Calculated properties

Calculations on a Ga atom (bonded to 4 O; 2.54 Å from the defect) at an O vacancy holding two H (charge +2; as one H on metal and a hydroxyl; the missing O was bonded to 3 In and 1 Ga; nearest metals In at 2.1 Å, In at 2.2 Å, Ga at 2.3 Å, In at 2.4 Å and Ga at 3.4 Å) in amorphous InGaZnO4 with LAK on r2SCAN geometries (remark: such values missed their lab check; a learned potential made the glass; the sign means little, as η is near 1) yield a C_Q(⁷¹Ga) of 20.8 MHz.